DFT results

compound  symmetry  case  method  remark  result  measured
BScN2  P-4m2  -  GW (G0W0@PBE)  -  theoretical band gap 1.75 eV  -
Ga3AlPSb3  Cm  -  AM05  -  formation energy -0.17 eV per atom  -
O6Pb2TiZr  Amm2  ε_biax = +2.25% in the (001) plane, all other strains zero  DFT (PBEsol)  doubtful  electron effective mass 0.49 electron masses  -
Al2CoNi2Pt  P4mm  -  PET-OMat-S (machine-learned potential)  -  elastic constant C44 124.5 GPa; Poisson's ratio (Hill average) 0.362; longitudinal speed of sound in a polycrystal 5.039 km/s; transverse speed of sound in a polycrystal 2.344 km/s; elastic Debye temperature 339.6 K  -
B2La  P6/mmm  ε_biax = +3% in the (11-20) plane, all other strains zero  PET-MAD-S 1.6 (machine-learned potential)  -  lowest optical phonon at the zone centre (negative if imaginary) 213.7 cm⁻¹  -
cristobalite-type BAsO4  I-4  -  CHGNet 0.3.0 (machine-learned potential)  without LO-TO splitting  highest zone-center phonon 873 cm⁻¹  -
HfO4Ti  C2/m  under biaxial strain of +2% in the (010) plane  DFT (PBE)  -  lattice constant a 11.21 Å; lattice constant b 3.891 Å; lattice constant c 7.877 Å; density 5.990 g/cm³; mean distance to the nearest neighbour 1.977 Å; shortest distance from O to its first shell of neighbours 1.906 Å  unstrained HfO4Ti (Pbcn): density = 7.21 g/cm³
GaS2Se2V  P2/m  -  DFT (PBEsol)  doubtful: it includes the strain energy of another functional's geometry  formation energy -0.54 eV per atom  -
ω-Ti  -  -  DFT (PBE)  doubtful: it includes the strain energy of another functional's geometry  energy relative to the hcp structure -5.40 meV/atom  -
InNa  Pm-3m  -  MS2  doubtful: it includes the strain energy of another functional's geometry  energy relative to the C2/m structure 34.46 meV/atom  -
Ag2VSiO5  P4/nmm  -  DFT (r2SCAN)  -  magnetic moment 0.11 μB per atom  -
Ca5Mn2Sb6  Pbam  -  DFT (PBE)  -  lattice constant a 12.14 Å; lattice constant b 14.13 Å; lattice constant c 4.458 Å  -
ZrIn3  Pm-3m  -  r2SCAN+rVV10  -  volume 22.2 Å³ per atom  -
Ga3P2Sb  P3m1  on the lattice of In3P2Sb  PET-OMAD-S (machine-learned potential)  -  elastic constant C44 27.76 GPa; Poisson's ratio (Hill average) 0.026; longitudinal speed of sound in a polycrystal 3.823 km/s; transverse speed of sound in a polycrystal 2.667 km/s; elastic Debye temperature 283.3 K  -
CoMn  Pm-3m  under biaxial strain of -3% in the (111) plane  PET-OMat-S (machine-learned potential)  -  volume 11.1 Å³ per atom  -
Br6K2Se  Fm-3m  under uniaxial strain of +2% in the [110] direction  DFT-LDA  -  energy relative to the unstrained cell 0.789 meV/atom; uniaxial stress, positive in tension 0.444 GPa  -
Al2LaO6Y  P4/mmm  10 GPa  DFT (PBEsol)  -  lattice constant a 3.672 Å; lattice constant c 7.339 Å; density 6.338 g/cm³; mean distance to the nearest neighbour 1.978 Å; shortest distance from La to its first shell of neighbours 2.597 Å; longest distance from La to its first shell of neighbours 2.633 Å  -
AlSb  Cmcm  -  PBE+D3(BJ)  -  density of states within about 0.2 eV of the Fermi level 0.341 states/eV per atom; energy relative to the zinc blende structure 109.9 meV/atom  -
N2TaV  P-6  +1.5% axial strain along [0001] at fixed cross-section  SevenNet-0 (machine-learned potential)  -  energy relative to the unstrained cell 3.852 meV/atom; uniaxial stress, positive in tension 7.483 GPa  -
S2Se2VW  P3m1  ε_biax = +2% in the (0001) plane, all other strains zero  vdW-DF-cx  -  density of states within about 0.2 eV of the Fermi level 0.271 states/eV per atom; spin polarisation near the Fermi level -54.65 %; largest spin moment on one atom 0.857 μB  -
antifluorite Rb2Se  Fm-3m  -  HSE06@PBE  -  theoretical smallest direct gap 2.956 eV  -
Co2Fe5Ni2Pt  P4/mmm  6 GPa  DFT (PBE)  -  volume 11.7 Å³ per atom  -
PbCl2  -  sheet, +3% biaxial strain in its plane  DFT (PBEsol)  -  theoretical smallest direct gap 3.622 eV  -
Mo4Nb  Fmmm  -  WC  -  lowest optical phonon at the zone centre (negative if imaginary) 88.86 cm⁻¹  -